Simulation summary

Formula; System; Theory; Remark; Result
clean (11-20) surface of AlN; reaction GaCH3(g) → GaCH3* (adsorption of a growth species), 1.07 nm² supercell; rev-vdW-DF2//r2SCAN+rVV10; not checked against measurements; adsorption energy (negative if bound) -2.24 eV
AlCl3 adsorbed on bare α-MoO3(010); coverage 0.77 per nm², intact; RPBE-D3//r2SCAN+rVV10; not checked against measurements; E(adsorbate/surface) − E(surface) − ½E(Al2Cl6) -0.26 eV
bare GaN(11-20) surface; reaction InCH3(g) → InCH3* (adsorption of a growth species), 1.14 nm² surface cell; r2SCAN+rVV10; "not checked against measurements; includes a rearrangement of the surface"; adsorption energy E_ads (negative if bound) -2.48 eV
atomic S on the Si-terminated C54-TiSi2(111) surface; axes a < b < c, 1.5 S atoms/nm², most stable site; BEEF-vdW on rescaled rev-vdW-DF2 geometries; "the same calculation in rev-vdW-DF2 missed its lab check on pure metals; the clean surface is partly reconstructed"; S adsorption energy E_ads referenced to gas-phase H2S minus H2 (negative values are exothermic) -1.23 eV
atomic nitrogen on Al(111); N coverage 2.0 atoms/nm², lowest-energy site; rev-vdW-DF2; this method missed its lab check on pure metals; energy of adsorption per nitrogen atom from NH3 gas with 3/2 H2 gas given off (negative for an exothermic process) -0.47 eV
AlMe2Cl adsorbed on Mo(110), with half a layer of O in threefold hollows (2×1); molecular adsorbate, areal density 0.89 nm⁻²; vdW-DF2; "not checked against measurements; at best metastable, as a reacted form is lower in r2SCAN+rVV10"; adsorption energy relative to half a free dimethylaluminum chloride molecule, [AlMe2Cl]2 -1.02 eV
AlCl3 adsorbed on fluorinated bixbyite In2O3(111), with 3.4 bridging F per nm²; coverage 0.56 per nm², intact; RPBE-D3//r2SCAN+rVV10; "not checked against measurements; a bond of the surface opens"; E(adsorbate/surface) − E(surface) − ½E(Al2Cl6) -1.58 eV
atomic N on the stepped Ir(211) surface; N coverage 1.4 atoms/nm², lowest-energy site; RPBE on rescaled rev-vdW-DF2 geometries; the same calculation in rev-vdW-DF2 missed its lab check on pure metals; energy of adsorption per nitrogen atom from NH3 gas with 3/2 H2 gas given off (negative for an exothermic process) 0.48 eV
AlMe3 adsorbed on α-cristobalite SiO2(101) with 4.9 Cl per nm²; coverage 0.61 per nm², intact; r2SCAN+rVV10; "not checked against measurements; at best metastable, as a reacted form is lower in r2SCAN+rVV10"; adsorption energy relative to ½ Al2Me6 0.15 eV
atomic Si on the ferromagnetic Co(0001) surface; Si coverage 2.1 atoms/nm², lowest-energy site; RPBE on rescaled rev-vdW-DF2 geometries; the same calculation in rev-vdW-DF2 missed its lab check on pure metals; adsorption energy (Si taken from solid Si, negative if exothermic) -0.19 eV
atomic sulfur on Ru(0001); S coverage 1.7 atoms/nm², lowest-energy site; r2SCAN+rVV10 on rescaled rev-vdW-DF2 geometries; the same calculation in rev-vdW-DF2 missed its lab check on pure metals; S adsorption energy E_ads referenced to gas-phase H2S minus H2 (negative values are exothermic) -2.73 eV
one H2 molecule on free-standing monolayer h-BN with a four-atom hole (one N and its three neighbours) whose 6 rim atoms each carry one H; -; RPBE-D3(0) on r2SCAN+rVV10 geometries; r2SCAN+rVV10 missed its lab check on the few such cases measured; energy of the physisorbed state relative to the separated adsorbate and surface -0.089 eV